With r2SCAN, we obtain for Nb3 O8 V1 [C2/m] an atomic volume of 13.6 Å³ per atom.
Calculations on F on the O site (next to 1 Ti and 2 V) in O4 Ti1 V1 [I41md] (1/24 substitution) with r2SCAN yield a substitution energy of -1.46 eV.
Calculations on a neutral Ag-site vacancy (2-fold site) in Ag3 F12 Sb1 [P-1] (32 atoms per supercell) with r²SCANh yield a calculated maximum gap around the Fermi energy of 1.061 eV, a calculated electronic gap between occupied and empty levels of 1.061 eV, a net spin magnetisation per cell of 1 μ_B and a maximum spin magnetic moment on a single atom of 0.646 μ_B.
Calculations on a N1 Nb1 Ta1(010) slab [P21/m] (t_film = 9.3 Å) with HSE12 yield a calculated VBM–CBM gap of 0.00 eV.
Calculations on Hf6TiN7 [R-3m] with rSCAN (remark: doubtful: it includes the strain energy of another functional's geometry) yield a formation energy per atom of -2.00 eV/atom.
With r2SCAN, we obtain for Mn on the Ga site in β-GaS [P63/mmc] (1/16 substitution) a net spin magnetisation per cell of 4 μ_B and a maximum spin magnetic moment on a single atom of 3.937 μ_B.
With TASK, we obtain for NdCo2As2 [I4/mmm] a net spin moment of 1.08 μ_B/atom.
Calculations on B on the Si site (site 1 of 6) in ordered Sn0.5Si3Ge1.5C2 [P1] (1/18 substitution) with HSE06 yield a density of states within about 0.4 eV of the Fermi energy of 0.092 states/eV per atom.
Calculations on a neutral Cs-site vacancy in Cs2 Si1 Zn1 [Cmcm] (32-atom host supercell, chemical potentials taken from the elemental phases) with PET-OMat-S (machine-learned potential) yield an energy of formation of 0.32 eV.
Calculations on the (001) surface of Eu5Pd2 [C2/c] (11.4 Å film) with r2SCAN yield a vacuum work function of 2.80 eV.
With rev-vdW-DF2, we obtain for the (010) surface of Sc3RhGaAl2Sn2 [Amm2] (17.9 Å film) a density of states within about 0.2 eV of the Fermi energy of 0.413 states/eV per atom.
Calculations on the (010) facet of blossite (Cu2V2O7) (t_film = 15.2 Å) with r2SCAN (remark: not the ground state) yield an E_surf of 0.52 J m⁻².